{"compound": "Y2SiO4(CO3)", "space_group": "P-1", "method": "r²SCAN", "shear modulus [GPa]": 65.2, "Young's modulus of elasticity [GPa]": 169, "Poisson ratio": 0.30, "theoretical density [g cm⁻³]": 4.36, "bulk modulus (K) [GPa]": 137, "universal anisotropy": 0.64, "lab value": "density 4.47 g/cm³ (iimoriite)"}
{"compound": "Ca2Rh6B", "space_group": "Fm-3m", "method": "r²SCAN", "reflectance dip wavelength [nm]": 520, "R at the reflectance dip [%]": 62}
{"compound": "RbNa2PmI6", "space_group": "R3", "method": "r2SCAN+rVV10 shifted to the HSE06 gap", "ordinary-ray index of refraction at a wavelength of 589 nm": 1.94, "refractive index nc at 589 nm": 1.95}
{"compound": "La6Al2SiSe14", "space_group": "P3", "method": "r2SCAN+rVV10", "shortest Si–Se distance [Å]": 2.25, "shortest Al–Se distance [Å]": 2.33, "shortest La–Se distance [Å]": 2.97}